Calculated properties

C₅Ni₃Y₄ (space group C2/m, monoclinic) by DFT-r2SCAN => Y 4d electron count per atom (filled states) 2.0, yttrium 4d band centre (filled states only, Fermi level at zero) -2.80 eV, Ni 3d electron count per atom (filled states) 8.7, nickel 3d band centre (filled states only, Fermi level at zero) -2.29 eV, C 2p electron count per atom (filled states) 3.3, carbon 2p band centre (filled states only, Fermi level at zero) -4.80 eV
BaLaNi10 (space group Pmmm) by DFT-r2SCAN => Ba 5p electron count per atom (filled states) 5.9, barium 5p band centre (filled states only, Fermi level at zero) -12.79 eV, La 5d electron count per atom (filled states) 2.5, lanthanum 5d band centre (filled states only, Fermi level at zero) -2.93 eV, La 4f electron count per atom (filled states) 0.3, lanthanum 4f band centre (filled states only, Fermi level at zero) -1.82 eV
F₈K₃Tl₃Zn (space group R-3m, rhombohedral) by DFT-r2SCAN => Zn 3d electron count per atom (filled states) 10, zinc 3d band centre (filled states only, valence band top at zero) -3.19 eV, F 2p electron count per atom (filled states) 5.7, fluorine 2p band centre (filled states only, valence band top at zero) -2.24 eV
SrLuCuSeS2 (space group Cmcm) by DFT-r2SCAN => Lu 5d electron count per atom (filled states) 2.0, Lu 4f electron count per atom (filled states) 14, lutetium 4f band centre (filled states only, valence band top at zero) -4.77 eV, Cu 3d electron count per atom (filled states) 9.7, copper 3d band centre (filled states only, valence band top at zero) -2.02 eV, Se 4p electron count per atom (filled states) 5.0
AlNaS₄Si (space group Cmcm, orthorhombic) by DFT-r2SCAN => Al 3p electron count per atom (filled states) 1.6, Si 3p electron count per atom (filled states) 2.1, S 3p electron count per atom (filled states) 4.8, sulfur 3p band centre (filled states only, valence band top at zero) -2.56 eV
Ag₂CLa₄ (space group C2/m, monoclinic) by DFT-r2SCAN => La 5d electron count per atom (filled states) 2.1, lanthanum 5d band centre (filled states only, Fermi level at zero) -1.51 eV, La 4f electron count per atom (filled states) 0.1, lanthanum 4f band centre (filled states only, Fermi level at zero) -1.39 eV, Ag 4d electron count per atom (filled states) 9.7, silver 4d band centre (filled states only, Fermi level at zero) -5.09 eV
Al₉Sc₂Zn (space group P4/mmm, tetragonal) by DFT-r2SCAN => Sc 3d electron count per atom (filled states) 2.2, scandium 3d band centre (filled states only, Fermi level at zero) -2.14 eV, Zn 3d electron count per atom (filled states) 9.9, zinc 3d band centre (filled states only, Fermi level at zero) -7.92 eV, Al 3p electron count per atom (filled states) 2.2, aluminum 3p band centre (filled states only, Fermi level at zero) -3.95 eV
ScZn₃ (space group Pnma, orthorhombic) by DFT-r2SCAN => Sc 3d electron count per atom (filled states) 2.3, scandium 3d band centre (filled states only, Fermi level at zero) -1.62 eV, Zn 3d electron count per atom (filled states) 10, zinc 3d band centre (filled states only, Fermi level at zero) -7.43 eV
Ca₁₅Ir₄NiO₂₄ (space group P2, monoclinic) by r2SCAN+U => Ni 3d electron count per atom (filled states) 8.2, nickel 3d band centre (filled states only, Fermi level at zero) -4.38 eV, Ir 5d electron count per atom (filled states) 6.7, iridium 5d band centre (filled states only, Fermi level at zero) -3.85 eV, O 2p electron count per atom (filled states) 5.2, oxygen 2p band centre (filled states only, Fermi level at zero) -3.74 eV
NaAg2GaF6 (space group P21/c) by DFT-r2SCAN => Ag 4d electron count per atom (filled states) 10, silver 4d band centre (filled states only, valence band top at zero) -0.44 eV, Ga 4s electron count per atom (filled states) 0.4, gallium 4s band centre (filled states only, valence band top at zero) -6.74 eV, Ga 4p electron count per atom (filled states) 0.6, gallium 4p band centre (filled states only, valence band top at zero) -4.93 eV
Ba₂NpO₆Ti (space group Fm-3m, cubic) by r2SCAN+U => Ba 5p electron count per atom (filled states) 5.9, barium 5p band centre (filled states only, valence band top at zero) -12.31 eV, Np 6d electron count per atom (filled states) 1.5, neptunium 6d band centre (filled states only, valence band top at zero) -3.97 eV, Np 5f electron count per atom (filled states) 3.8, neptunium 5f band centre (filled states only, valence band top at zero) -1.05 eV
As₄CaLa₂Y (space group P2/m, monoclinic) by r2SCAN+rVV10 => La 5d electron count per atom (filled states) 2.0, La 4f electron count per atom (filled states) 0.2, lanthanum 4f band centre (filled states only, Fermi level at zero) -0.76 eV, Y 4d electron count per atom (filled states) 1.9, As 4s electron count per atom (filled states) 1.6, arsenic 4s band centre (filled states only, Fermi level at zero) -9.27 eV
CrLaMg₂N₄ (space group Pmn2₁, orthorhombic) by DFT-r2SCAN => La 5d electron count per atom (filled states) 1.5, lanthanum 5d band centre (filled states only, valence band top at zero) -3.89 eV, La 4f electron count per atom (filled states) 0.2, lanthanum 4f band centre (filled states only, valence band top at zero) -3.02 eV, Cr 3d electron count per atom (filled states) 4.2, chromium 3d band centre (filled states only, valence band top at zero) -4.18 eV
Ag₂InTb (space group Fm-3m, cubic) by DFT-r2SCAN => In 5p electron count per atom (filled states) 2.7, indium 5p band centre (filled states only, Fermi level at zero) -2.41 eV
Ac₂CuS₅Sb (space group Cmc2₁, orthorhombic) by DFT-r2SCAN => Cu 3d electron count per atom (filled states) 9.7, copper 3d band centre (filled states only, valence band top at zero) -1.57 eV, Ac 6d electron count per atom (filled states) 1.8, Ac 5f electron count per atom (filled states) 0.4, actinium 5f band centre (filled states only, valence band top at zero) -2.78 eV, Sb 5s electron count per atom (filled states) 1.9
C₁₉H₁₇BrO₂ (space group P-1, triclinic) by r2SCAN+rVV10 => Br 4p electron count per atom (filled states) 5.0, bromine 4p band centre (filled states only, valence band top at zero) -2.13 eV